Computed values

We ran ωB97X-D3(BJ) on the reactant complex of the gas-phase ligand exchange Ru(C2H5)Cp(CO)2 + AlI3 → RuCpI(CO)2 + Al(C2H5)I2 (calculated as a singlet) and found that its d(Al–C) for the bond formed by the reaction is 4.82 angstrom and its bond order (Mayer) of the Al–C bond formed on going from reactants to products is 0.00.
When the pre-reactive complex for the protonolysis reaction Al(CH₃)₂Cl + HCl → Al(CH₃)Cl₂ + CH₄ in the gas phase (calculated as a singlet) is calculated with ωB97X-D3(BJ), the length of the Al–C bond that is cleaved in the reaction is 1.94 angstrom, the bond order (Mayer) of the Al–C bond broken on going from reactants to products is 1.09, the length of the H–Cl bond that is cleaved in the reaction is 1.29 angstrom, the bond order (Mayer) of the H–Cl bond broken on going from reactants to products is 0.93, the d(Al–Cl) for the bond formed by the reaction is 2.65 angstrom and the bond order (Mayer) of the Al–Cl bond formed on going from reactants to products is 0.30.
When the reactant complex of the gas-phase protolysis Al(C2H5)3 + CH3OH → Al(C2H5)2(CH3O) + C2H6 (singlet) is calculated with ωB97X-D3(BJ), the length of the Al–C bond that is cleaved in the reaction is 1.99 angstrom, the bond order (Mayer) of the Al–C bond broken on going from reactants to products is 0.98, the length of the H–O bond that is cleaved in the reaction is 0.97 angstrom, the bond order (Mayer) of the H–O bond broken on going from reactants to products is 0.92, the d(Al–O) for the bond formed by the reaction is 2.01 angstrom and the bond order (Mayer) of the Al–O bond formed on going from reactants to products is 0.44.
We ran PBE0-D3(BJ) on gaseous AlH(CH3)F and found that its Al-C bond length (central atom to ligand) is 1.936 angstrom, its Al-F bond length (central atom to ligand) is 1.655 angstrom, its Al-H bond length (central atom to ligand) is 1.578 angstrom, its q_IAO(Al) of the central atom is 1.25 e and its QTAIM charge on the central Al atom is 2.35 e.
We ran ωB97X-D3(BJ) on the reactant complex of the gas-phase ligand exchange WH2Cp2 + AlH3 → WH3Cp + AlH2Cp (singlet) and found that its d(Al–C) for the bond formed by the reaction is 2.90 angstrom and its bond order (Mayer) of the Al–C bond formed on going from reactants to products is 0.05.
We ran ωB97X-D3(BJ) on the transition state of the gas-phase ligand exchange RuCp2 + AlH3 → RuHCp + AlH2Cp (S = 0 pathway, step 1 of 2) and found that its d(Al–C) for the bond formed by the reaction is 2.28 angstrom and its bond order (Mayer) of the Al–C bond formed on going from reactants to products is 0.45.
When an intermediate of the gas-phase ligand exchange Mo(CH2CHCH2)Cp(CO)2 + AlH3 → MoHCp(CO)2 + AlH2(CH2CHCH2) (in the singlet state, with the new bonds and those yet to be cleaved) is calculated with ωB97X-D3(BJ), the d(Al–C) for the bond formed by the reaction is 2.25 angstrom and the bond order (Mayer) of the Al–C bond formed on going from reactants to products is 0.76.
We ran ωB97X-D3(BJ) on the post-reaction complex of the ligand exchange AlH(CH₃)₂ + SiCl₄ → AlH(CH₃)Cl + SiCl₃CH₃ in the gas phase (calculated as a singlet) and found that its length of the Al–C bond that is cleaved in the reaction is 3.71 angstrom, its bond order (Mayer) of the Al–C bond broken on going from reactants to products is 0.00, its length of the Si–Cl bond that is cleaved in the reaction is 3.79 angstrom, its bond order (Mayer) of the Si–Cl bond broken on going from reactants to products is 0.02, its d(Al–Cl) for the bond formed by the reaction is 2.13 angstrom and its bond order (Mayer) of the Al–Cl bond formed on going from reactants to products is 1.06.